First-principles data

## tetragonal HfGeO4 in P-421m
GGA-PBEsol results
elastic-constant Debye temperature T_D: 563.8 K